InGa3As4 (Cm), Si substituting for As (site 1 of 8), 1 in 24
functional: DFT-PBEsol
ΔE_sub: 1.2 eV